Calculated properties

an O-vacancy–H complex near the interface of Hf0.5Zr0.5O2 on SiO2 on Si(001) (0.1 Å into the amorphous SiO2 from interface 2, the first interface of SiO2 with Hf0.5Zr0.5O2) was studied in HSE06 hybrid DFT (remark: one site in one model; the passivant doesn't stay bonded at the defect; its depth differs with its charge; not checked against measurements), where its energy released on binding a free H atom, with the defect in charge state +2 both before and after equals 1.03 eV.